Simulation summary

Crystal & Symmetry & Theory & Result \\
\hline
tetragonal Au1 Cu1 Hf1 & P4/mmm & DFT (r2SCAN) & average Bader charge of Hf 1.65 e; average Bader charge of Cu -0.46 e; average Bader charge of Au -1.18 e \\
Sr5Bi2As & Pnma & r2SCAN+rVV10 & average Bader charge of Sr 1.30 e; average Bader charge of Bi -2.05 e; average Bader charge of As -2.10 e \\
V4WRu5 & P4/mmm & DFT (r2SCAN) & average Bader charge of V 1.13 e; average Bader charge of W 0.57 e; average Bader charge of Ru -1.02 e \\
hexagonal C2 Nb4 Sn1 Te1 & P$\bar{6}$m2 & DFT (r2SCAN) & average Bader charge of Nb 1.33 e; average Bader charge of Sn -0.69 e; average Bader charge of C -1.88 e; average Bader charge of Te -0.87 e \\